Computed values

Formula & Symmetry & Case & Functional & Result \\
\hline
Hg2SSe & I-42d & - & PET-OMAD-S (machine-learned potential) & softest optical mode frequency at q = 0 (negative if unstable) 15.30 cm-1 \\
HfZrSnSe$_6$ & P312, trigonal & -0.5% biaxial strain in the (0001) plane & PET-OMat-S+D3(BJ) (machine-learned potential) & softest optical mode frequency at q = 0 (negative if unstable) 41.40 cm-1 \\
Ga$_2$Al$_5$Sb$_7$ & R3m, rhombohedral & - & DFT-PBEsol & softest optical mode frequency at q = 0 (negative if unstable) 27.04 cm-1 \\
BaPbF6 & R-3m & - & WC & softest optical mode frequency at q = 0 (negative if unstable) -38.90 cm-1 \\
zinc-blende magnesium telluride & - & +2.25% shear strain between [001] and [110] & DFT-r2SCAN & softest optical mode frequency at q = 0 (negative if unstable) 237.4 cm-1; mean clamped-ion dielectric constant 4.960; long-wavelength refractive index n$_∞$ averaged over polarisation directions 2.227 \\
Si2CGe & Fmm2 & -2.4% uniaxial strain along [001], other dimensions held & MACE-MPA-0 (machine-learned potential) & softest optical mode frequency at q = 0 (negative if unstable) 139.7 cm-1 \\
TiSn$_3$C$_4$ & P3m1, trigonal & - & DFT-PBEsol & softest optical mode frequency at q = 0 (negative if unstable) 70.75 cm-1; mean clamped-ion dielectric constant 11.01; long-wavelength refractive index n$_∞$ averaged over polarisation directions 3.318 \\
Pb4CdSTe4 & R-3m & +3% uniaxial strain along [1-100], other dimensions held & DFT-HSE06 & softest optical mode frequency at q = 0 (negative if unstable) -34.00 cm-1 \\
BaRaCaSeO$_6$ & F$\bar{4}$3m, cubic & - & r²SCAN+D3(BJ) & softest optical mode frequency at q = 0 (negative if unstable) 110.6 cm-1; mean clamped-ion dielectric constant 3.901; long-wavelength refractive index n$_∞$ averaged over polarisation directions 1.975; optical anisotropy Δn (n$_e$ − n$_o$) 0.000 \\
hcp aluminum & P6$_3$/mmc, hexagonal & -1.6% uniaxial strain along [0001] & DFT (LDA) & softest optical mode frequency at q = 0 (negative if unstable) 154.9 cm-1 \\
CGe$_2$Si$_5$ & I$\bar{4}$2m, tetragonal & - & vdW-DF-C09 & softest optical mode frequency at q = 0 (negative if unstable) 133.1 cm-1 \\
Zr$_3$SiS & Cmcm, orthorhombic & - & MACE-MPA-0 (machine-learned potential) & softest optical mode frequency at q = 0 (negative if unstable) 83.02 cm-1 \\